Simulation summary

1. hafnium(III) nitride [Fm-3m], Cl interstitial, ground-state configuration, Cl substitutes on the N sublattice and kicks the N atom out, 4 N + 6 Hf nearest neighbours, N atoms displaced from ideal positions: r2SCAN shortest Cl-N interatomic distance 2.31 Å, shortest Cl-Hf interatomic distance 2.36 Å, off-centre distance of chlorine from the closest ideal nitrogen site (vacated) 0.40 Å